{"formula": "AgZnF3", "sg": "R-3, #148", "case": "neutral missing Zn atom (v(Zn)), Zn-rich", "xc": "r²SCAN", "unrelaxed formation energy [eV]": 7.64}
{"formula": "V3Sn", "sg": "Pm-3n, #223", "case": "neutral missing Sn atom (Va(Sn)), Sn-rich", "xc": "r²SCAN", "unrelaxed formation energy [eV]": 4.41}
{"formula": "CeRh3", "sg": "Pm-3m, #221", "case": "neutral missing Ce atom (v(Ce)), Ce-rich", "xc": "r²SCAN", "unrelaxed formation energy [eV]": 5.75}
{"formula": "Sn3GeO8", "sg": "Immm", "case": "neutral Ge vacancy, Ge-rich", "xc": "r²SCAN", "unrelaxed formation energy [eV]": 13.22, "change of net moment [μB]": 2}
{"formula": "Al2WO6", "sg": "P4_2/mnm, #136", "case": "neutral missing W atom (v(W)), W-rich", "xc": "r²SCAN", "unrelaxed formation energy [eV]": 18.29}
{"formula": "Co3Ge2", "sg": "R-3m", "case": "neutral Ge vacancy, site 6c at 0 0 0.12, Ge-rich", "xc": "r²SCAN", "unrelaxed formation energy [eV]": 2.81}
{"formula": "CuInO(PO4)", "sg": "Pnma, #62", "case": "neutral missing In atom (v(In)), In-rich", "xc": "r²SCAN", "unrelaxed formation energy [eV]": 9.51}
{"formula": "orthorhombic Y2TiO5", "sg": "Pnma, #62", "case": "neutral missing Ti atom (v(Ti)), Ti-rich", "xc": "r²SCAN", "unrelaxed formation energy [eV]": 16.57, "change of net moment [μB]": 2}
{"formula": "CaAl2SiO6", "sg": "Cc", "case": "neutral Si vacancy, Si-rich", "xc": "r²SCAN", "unrelaxed formation energy [eV]": 15.43, "change of net moment [μB]": 2}
{"formula": "Ba5Ta2O9(O2)", "sg": "C2/c", "case": "neutral Ta vacancy, Ta-rich", "xc": "r²SCAN", "unrelaxed formation energy [eV]": 18.09}
{"formula": "TiPd2", "sg": "I4/mmm", "case": "neutral Ti vacancy, Ti-rich", "xc": "r²SCAN", "unrelaxed formation energy [eV]": 3.56}
{"formula": "LaPd2In", "sg": "P6_3/mmc, #194", "case": "neutral missing In atom (v(In)), In-rich", "xc": "r²SCAN", "unrelaxed formation energy [eV]": 2.38}